Computed values

crystal  symmetry  method  remark  result
NdHg(100)/Bi2O2Te(112) interface  -  r²SCAN+rVV10  -  minimum interfacial distance 2.60 Å; interfacial dipole energy 0.249 eV
chalcopyrite BeSiAs2 (101)  -  r²SCAN  -  E_surf 1.1 J/m2
hexagonal La(0001)/CaSO4(001) interface  -  r²SCAN+rVV10  -  minimum interfacial distance 2.70 Å; interfacial dipole energy 1.01 eV
MoSe2(0001) with a KLuS2(0001) overlayer  -  r²SCAN+rVV10 with HSE06 band edges  -  valence band offset of KLuS2 with respect to MoSe2 0.792 eV; conduction band offset of KLuS2 with respect to MoSe2 2.67 eV
AlF3(11-20)/trigonal SiO2(01-11) interface, lattice match 3  -  r²SCAN+rVV10  -  minimum interfacial distance 1.63 Å
ThN(111)/Nb2O5(001) interface  -  r²SCAN+rVV10  -  minimum interfacial distance 2.26 Å; interfacial dipole energy -1.39 eV
Pmc21 AlGaN2(100) [wurtzite (11-20)] on P21/m TiS3(001)  -  r²SCAN+rVV10 with HSE06 band edges  -  valence band offset of AlGaN2 with respect to TiS3 -0.374 eV; conduction band offset of AlGaN2 with respect to TiS3 2.93 eV
rhombohedral GeTe(11-20) covered by ZrSiS(001)  -  r²SCAN+rVV10 with HSE06 band edges  this method failed a lab check: a barrier's change between two metals on one substrate  Schottky barrier Φn 0.659 eV
BaO(100) with a K2SiF6(110) overlayer  -  r²SCAN+rVV10 with HSE06 band edges  -  valence band offset of K2SiF6 with respect to BaO -6.13 eV; conduction band offset of K2SiF6 with respect to BaO 0.844 eV
ZnSiAs2(110)/GdGaO3(100) interface  -  r²SCAN+rVV10  -  ideal work of separation 1.51 J/m2; minimum interfacial distance 1.72 Å; interfacial dipole energy 1.41 eV
Ti3Nb in contact with amorphous ZrO2  -  r²SCAN  a learned potential made the glass  metal work function after separation from the dielectric 3.66 eV; work per unit area to separate the interface without relaxation 4.56 J/m2
FeNi3(110)/YPd3(110) interface  -  r²SCAN+rVV10  -  ideal work of separation 3.54 J/m2; minimum interfacial distance 2.40 Å; work function difference (FeNi3 minus YPd3) 0.347 eV
Ag3Sn(021)/YB2(10-11) interface  -  r²SCAN+rVV10  -  ideal work of separation 2.18 J/m2; minimum interfacial distance 2.29 Å; work function difference (Ag3Sn minus YB2) 1.09 eV
TaSi2(10-10)/Ca3SnO(110) interface, lattice match 2  -  r²SCAN+rVV10  this method failed a lab check: work of separation  ideal work of separation 1.64 J/m2
Ag(111)/rhombohedral LaAlO3(0001) interface, lattice match 3  -  r²SCAN+rVV10  this method failed a lab check: work of separation  ideal work of separation 0.561 J/m2
RbErO2(0001)/WSe2(0001) interface  -  r²SCAN+rVV10  -  ideal work of separation 0.292 J/m2; minimum interfacial distance 3.75 Å; interfacial dipole energy -2.63 eV
Te2O5(001) covered by PdHg(110)  -  r²SCAN+rVV10 with HSE06 band edges  this method failed a lab check: a barrier's change between two metals on one substrate  Schottky barrier Φn 0.254 eV; Schottky barrier Φp 3.08 eV
BiInO3/LaScO3 on a (001) Ba0.5Sr0.5Zr0.5Sn0.5O3 substrate  -  a dielectric-dependent hybrid + spin-orbit coupling  -  valence band offset of BiInO3 with respect to LaScO3 0.861 eV; computed band gap Eg of BiInO3 3.39 eV; computed band gap Eg of LaScO3 6.06 eV
LaNi2(111)/ε-GaSe(0001) interface  -  r²SCAN+rVV10  this method failed a lab check: work of separation  ideal work of separation 1.33 J/m2
Ir(111)/Al2TiO5(010) interface  -  r²SCAN+rVV10  this method failed a lab check: work of separation  ideal work of separation 1.21 J/m2
Ag2GeO3(001)/Si(110) interface  -  r²SCAN+rVV10  -  ideal work of separation 2.69 J/m2; minimum interfacial distance 1.66 Å; interfacial dipole energy 0.422 eV
VMg2N3  No. 36  r²SCAN  -  ρ 3.27 g/cc; E_compound − E_competing phases -116 meV atom⁻¹; energy of cohesion 4.90 eV atom⁻¹
TiO2(100) (P42/mnm) covered by HfN(100)  -  r²SCAN+rVV10 with HSE06 band edges  this method failed a lab check: a barrier's change between two metals on one substrate  Schottky barrier Φn 0.474 eV; Schottky barrier Φp 2.90 eV
Zr3GeO8(101) covered by Al(111)  -  r²SCAN+rVV10 with HSE06 band edges  this method failed a lab check: a barrier's change between two metals on one substrate  Schottky barrier Φn 1.05 eV; Schottky barrier Φp 4.67 eV